Crystal; Space group; Method; Result
tetragonal BaLa5S8; I-4, #82; r²SCAN; "C33 125.7 GPa; C44 31.91 GPa; Poisson's ratio (Hill) 0.299; polycrystalline longitudinal sound velocity 4.683 km s⁻¹; polycrystalline shear wave velocity 2.509 km s⁻¹; Debye temperature from elastic wave velocities 286.0 K"
rhombohedral MgSnBr6; R-3, #148; SevenNet-0 (machine-learned potential); "isotropic shear modulus μ (Hill approximation) 11.56 GPa; E_VRH 28.85 GPa; C11 31.01 GPa; C12 8.67 GPa; C13 13.35 GPa; C33 42.27 GPa"